First-principles data

## Ni2ScYSb2 (space group Pm, No. 6)
r2SCAN results
energy offset between the first and second valence bands: 0.00 eV

## SnGa2Te4 (space group Cccm, No. 66)
r2SCAN+rVV10 results
energy offset between the first and second valence bands: 0.00 eV

## AlAgBaF6 (space group P312, No. 149)
r2SCAN results
energy offset between the first and second valence bands: 0.00 eV

## SnPbK2Cl6 (space group R3, No. 146)
r2SCAN+rVV10 results
energy offset between the first and second valence bands: 1.25 eV

## Ag4K2Se3 (space group C2/m, No. 12)
r2SCAN results
energy offset between the first and second valence bands: 0.23 eV

## HfTaAs3O12 (space group R3c, No. 161)
r2SCAN results
energy offset between the first and second valence bands: 0.00 eV

## Na3K2P3O10 (space group C2/c, No. 15)
r2SCAN results
energy offset between the first and second valence bands: 0.00 eV

## C9H10ClN3O5Ru (space group P-1)
r2SCAN+rVV10 results
energy offset between the first and second valence bands: 0.06 eV

## TiZnY2O6 (space group P21/c, No. 14)
r2SCAN results
energy offset between the first and second valence bands: 0.00 eV

## BaSeS2 (space group P-421m, No. 113)
r2SCAN+rVV10 results
energy offset between the first and second valence bands: 0.00 eV

## SrCs2I4 (space group C2/m, No. 12)
r2SCAN+rVV10 results
energy offset between the first and second valence bands: 0.20 eV

## C18H16ClN2OP (space group P-1, No. 2)
r2SCAN+rVV10 results
energy offset between the first and second valence bands: 0.00 eV

## Be4RbP3 (space group P4/mmm, No. 123)
r2SCAN results
energy offset between the first and second valence bands: 0.00 eV

## MgO (space group R-3m)
r2SCAN results
energy offset between the first and second valence bands: 0.00 eV

## CdAgYCl6 (space group P-31c, No. 163)
r2SCAN+rVV10 results
energy offset between the first and second valence bands: 0.00 eV

## Al2Te2Se (space group Imm2, No. 44)
r2SCAN+rVV10 results
energy offset between the first and second valence bands: 0.33 eV

## TaSm3O7 (space group C2221, No. 20)
r2SCAN results
energy offset between the first and second valence bands: 0.03 eV

## cobalt phosphoselenide (CoPSe) (space group Pca21, No. 29)
r2SCAN results
energy offset between the first and second valence bands: 0.13 eV

## C14H11BrO2S (space group P21)
r2SCAN+rVV10 results
energy offset between the first and second valence bands: 0.00 eV

## C10H20Cl2N4Pd (space group P21/c, No. 14)
r2SCAN+rVV10 results
energy offset between the first and second valence bands: 0.00 eV

## C13H10Cl2N2PdS (space group P-1, No. 2)
r2SCAN+rVV10 results
energy offset between the first and second valence bands: 0.01 eV

## LaAcAs2 (space group R-3m)
r2SCAN+rVV10 results
energy offset between the first and second valence bands: 0.00 eV

## PdCuKS5 (space group P21/m, No. 11)
r2SCAN results
energy offset between the first and second valence bands: 0.00 eV

## C16H8S3 (space group Pmn21, No. 31)
r2SCAN+rVV10 results
energy offset between the first and second valence bands: 0.00 eV

## Tb4Na5Si4O16F (space group I-4, No. 82)
r2SCAN results
energy offset between the first and second valence bands: 0.00 eV

## AgTl3F6 (space group C2/m, No. 12)
r2SCAN results
energy offset between the first and second valence bands: 0.03 eV

## C10H22MgN4O16P4 (space group P-1, No. 2)
r2SCAN+rVV10 results
energy offset between the first and second valence bands: 0.00 eV

## YBaBr5 (space group C2/c, No. 15)
r2SCAN+rVV10 results
energy offset between the first and second valence bands: 0.00 eV

## NaLiHfCl6 (space group P-31c)
r2SCAN+rVV10 results
energy offset between the first and second valence bands: 0.00 eV

## PaScCa2N4 (space group P2/m, No. 10)
r2SCAN results
energy offset between the first and second valence bands: 0.42 eV

## WNbTlO6 (space group Imma, No. 74)
r2SCAN results
energy offset between the first and second valence bands: 0.00 eV

## TaLuRa2O6 (space group Fm-3m, No. 225)
r2SCAN results
energy offset between the first and second valence bands: 0.00 eV